First-principles data

GaAs, vacancy–B defect pair (V_{As}–B_{Ga}), q = +3, C3v | PBEsol at r2SCAN's lattice | mean distance from B to 3 As neighbours (for the defect's B, 64-site cell, one k-point) 2.051 Å